Calculated properties

Formula	Case	Functional	Remark	d(C–O) at the transition state for the bond being cleaved [Å]	Magnitude of the TS imaginary frequency with the slab atoms held fixed [cm⁻¹]	Total net Bader charge of the adsorbed species in the TS geometry [e]	ZPE correction to the forward barrier [eV]
CH3OH* → CH3* + OH* on Ru(10-15) precovered with 8.9 O atoms/nm²	surface cell area 1.35 nm²	rev-vdW-DF2	the search may have missed a lower arrangement of the layer	2.04	502	-0.06	-0.14